First-principles data

ωB97M-V//r2SCAN+rVV10 with a CCSD(T) cluster correction predicts that the reaction N-H* + SiMe3(NMe2) → N-SiMe3* + HNMe2 (first ligand exchange) on NH₂/NH-terminated β-Si₃N₄(0001) (6.0 NH₂ nm⁻², 6.0 NH nm⁻²) (1.50 nm² cell) (remark: not checked against measurements) has an adsorption energy before reaction (negative if bound) of -0.54 eV, an overall reaction energy, from separated reactants to separated products of -0.42 eV, an E(adsorbed products) − E(separated reactants), before desorption of -0.76 eV and a desorption energy of the gaseous product of 0.34 eV.

rev-vdW-DF2//r2SCAN+rVV10 predicts that the etch step (*O)2SiF(OH) + HF(g) → (*O)2SiF2 + H2O(g) (HF replacing OH) on geminal-silanol-terminated α-quartz SiO₂(0001) (9.7 OH nm⁻²) (1.44 nm² cell) (remark: not checked against measurements) has a reactant adsorption energy (negative if bound) of -0.53 eV, an energy of the separated products relative to the separated reactants of 0.13 eV, a reaction energy ΔEr (free reactants to adsorbed products, desorption excluded) of -0.12 eV and a desorption energy of the gas-phase product of 0.25 eV.

rev-vdW-DF2//r2SCAN+rVV10 gives the reaction BH3(g) → BH2* + H* (dissociative adsorption) at the two atoms of one dimer (bare Si and bare Si) on clean 2×1-reconstructed Si(001) surface with one Sn impurity just beneath the reaction site (2.36 nm² cell) (remark: not checked against measurements) an adsorption energy before reaction (negative if bound) of -1.91 eV and an overall reaction energy, from the separated reactants to the product of -1.88 eV.

HSE06-D3(BJ)//r2SCAN+rVV10 gives the etch step (*Ge)(*Si)(*SiH)SiF + HF(g) → (*Ge)(*SiH)SiF2 + *SiH (HF breaking the Si-Si back bond; Ge in place of one of the site's Si neighbours) on Si(100)-(2×1), with one H on each dimer atom (1.18 nm² cell) (remark: not checked against measurements) an adsorption energy before reaction (negative if bound) of -0.32 eV and a reaction energy ΔEr from the isolated reactants to the product of -0.67 eV.

HSE06-D3(BJ)//r2SCAN+rVV10 gives the etch step (*Ge)(*GeH)(*Si)SiH + HF(g) → (*Ge)(*GeH)SiHF + *SiH (HF breaking the Si-Si back bond) on Si0.5Ge0.5(100)-(2×1), with one H on each dimer atom (at the Si that starts bonded to H at 1.49, Si at 2.36, Ge at 2.40 and Ge at 2.45 Å, whose 2.36 Å bond breaks, 1.22 nm² cell) (remark: not checked against measurements; one random arrangement of the alloy) a reactant adsorption energy (negative if bound) of -0.19 eV and an energy of the product state with respect to the non-interacting reactants of -0.44 eV.

HSE06-D3(BJ)//r2SCAN+rVV10 gives the ligand transfer F* + SiHCl(CH3)2 → Cl* + SiHF(CH3)2, which hands Cl to a top Zn atom (originally bonded to 4 F and 1 O) on fluorinated wurtzite ZnO(10-10) with 11.9 F/nm² (1.34 nm² cell) (remark: not checked against measurements; the surface is metastable, as it has a lower form) an adsorption energy before reaction (negative if bound) of -0.58 eV, a net reaction energy including product desorption, relative to the separated reactants of -0.95 eV, an energy of the adsorbed products relative to the separated reactants, before desorption of -0.97 eV and a product desorption energy of 0.02 eV.

rev-vdW-DF2//r2SCAN+rVV10 predicts that the ligand transfer F* + Hacac → acac* + HF, which hands acac to a top Hf atom (originally bonded to 5 F and 1 O) on amorphous HfO₂ (6.7 F nm⁻²) (1.19 nm² cell) (remark: not checked against measurements; one patch of a glass that a learned potential made; the surface is metastable, as it has a lower form) has an adsorption energy before reaction (negative if bound) of -1.38 eV, an energy of the adsorbed products relative to the separated reactants, before desorption of -0.55 eV and an energy change of reaction at infinite separation of reactants and products, using the lowest-energy form of the surface found of -0.33 eV.

ωB97M-V//r2SCAN+rVV10 gives the reaction Ga(C2H5)3(g) → Ga(C2H5)2* + C2H5* (dissociative adsorption; Ga(C2H5)2 goes to the N atom and C2H5 to the Al atom) at two bonded surface atoms (bare Al and bare N) on AlN(10-10) surface without adsorbates (1.23 nm² cell) (remark: not checked against measurements) an adsorption energy before reaction (negative if bound) of -2.72 eV and an overall reaction energy, from the separated reactants to the product of -3.00 eV.

rev-vdW-DF2//r2SCAN+rVV10 gives the reaction NH3 → NH2* + H* (dissociative adsorption) on bare amorphous InGaZnO4 (1.16 nm² cell) (remark: not checked against measurements; one patch of a glass that a learned potential made) a reactant adsorption energy (negative if bound) of -1.51 eV, a ΔE from reactants at infinite separation to product of -1.23 eV and a reaction energy (from the separated reactants to the product, at the best site found) of -1.47 eV.

r2SCAN+rVV10 predicts that the etch step (*Ge)(*GeH)2GeH + MeOH(g) → (*Ge)(*GeH)2Ge(OCH3) + H2(g) (MeOH replacing H) on Ge(110), with one H on each top Ge atom (1.36 nm² cell) (remark: not checked against measurements) has a reactant adsorption energy (negative if bound) of -0.23 eV, an energy of the separated products relative to the separated reactants of -0.16 eV, a reaction energy ΔEr (free reactants to adsorbed products, desorption excluded) of -0.19 eV and a desorption energy of the gas-phase product of 0.03 eV.

rev-vdW-DF2//r2SCAN+rVV10 gives the etch step CH3F(g) → CH3 (on 3 Mo) + F (on 3 Mo) (CH3F breaking its C-F bond) on bare Mo(110) (1.12 nm² cell) (remark: not checked against measurements; its electronic state is in doubt) an adsorption energy before reaction (negative if bound) of -0.33 eV.

rev-vdW-DF2//r2SCAN+rVV10 gives the reaction SiF4(g) → SiF3* + F* (dissociative adsorption; SiF3 goes to the C atom and F to the Si atom) at two bonded surface atoms (bare Si and bare C) on otherwise H-covered 4H-SiC(11-20) (1.07 nm² cell) (remark: not checked against measurements) an adsorption energy before reaction (negative if bound) of -0.28 eV and an overall reaction energy, from the separated reactants to the product of -2.51 eV.

RPBE//r2SCAN+rVV10 predicts that the ligand transfer F* + SiCl4 → Cl* + SiFCl3, which hands Cl to a top Zn atom (originally bonded to 5 F) on ZnF₂(110) surface (1.65 nm² cell) (remark: not checked against measurements) has an adsorption energy before reaction (negative if bound) of 0.37 eV, a net reaction energy including product desorption, relative to the separated reactants of -0.54 eV, an energy of the adsorbed products relative to the separated reactants, before desorption of 0.35 eV and a product desorption energy of -0.89 eV.

HSE06-D3(BJ)//r2SCAN+rVV10 gives the etch step *Ga + *NH2 + HF(g) → *Ga-F + NH3(g) (HF turning NH2 into NH3) on slab of GaN(0001) passivated with NH₂ on ¾ of its uppermost Ga atoms and NH₃ on the remaining ¼ (1.05 nm² cell) (remark: not checked against measurements; the polar slab has an unscreened field) an adsorption energy before reaction (negative if bound) of -0.45 eV, a net reaction energy including product desorption, relative to the separated reactants of -1.15 eV, an E_rxn at the best site found, isolated reactants to isolated products of -1.15 eV and an energy of the adsorbed products relative to the separated reactants, before desorption of 0.02 eV.

ωB97M-V//r2SCAN+rVV10 predicts that the reaction O-H* + Ta(NMe2)5 → O-Ta(NMe2)4* + HNMe2 (first ligand exchange) on OH-terminated α-Al₂O₃(0001) with a bridging-OH coverage of 15.3 per nm² (1.37 nm² cell) (remark: not checked against measurements) has an adsorption energy before reaction (negative if bound) of -0.98 eV, an energy of the separated products relative to the separated reactants, at the best site found of -1.02 eV and an E(adsorbed products) − E(separated reactants), before desorption of 0.18 eV.

rev-vdW-DF2//r2SCAN+rVV10 predicts that the ligand transfer F* + SiHCl(CH3)2 → Cl* + SiHF(CH3)2, which hands Cl to a top In atom (originally bonded to 3 O and 3 F) on fluorinated bixbyite In₂O₃(111) with 3.4 F/nm² (1.78 nm² cell) (remark: not checked against measurements) has an adsorption energy before reaction (negative if bound) of -0.37 eV, a net reaction energy including product desorption, relative to the separated reactants of -0.73 eV, an energy of the adsorbed products relative to the separated reactants, before desorption of -1.17 eV and a product desorption energy of 0.44 eV.

RPBE//r2SCAN+rVV10 gives the reaction O-H* + AlMe2(OiPr) → O-AlMe(OiPr)* + CH4 (first ligand exchange) on hydroxylated monoclinic ZrO2(001), with 7.5 bridging OH per nm² (1.07 nm² cell) (remark: not checked against measurements) an adsorption energy before reaction (negative if bound) of -0.64 eV, an overall reaction energy, from separated reactants to separated products of -1.44 eV, an energy of the separated products relative to the separated reactants, at the best site found of -2.55 eV, an E(adsorbed products) − E(separated reactants), before desorption of -1.35 eV and a desorption energy of the gaseous product of -0.08 eV.

r2SCAN+rVV10 predicts that the reaction O-H* + TaCl5 → O-TaCl4* + HCl (first ligand exchange) on a-Ta₂O₅ with 4.7 OH/nm² (1.27 nm² cell) (remark: not checked against measurements; one patch of a glass that a learned potential made; other bonds change too) has an adsorption energy before reaction (negative if bound) of -2.54 eV, an overall reaction energy, from separated reactants to separated products of -1.46 eV, an E(adsorbed products) − E(separated reactants), before desorption of -1.98 eV and a desorption energy of the gaseous product of 0.52 eV.